gaseous Ir(C2H5)(EtCp)I | ωB97X-D3(BJ) | dipole moment 5.77 D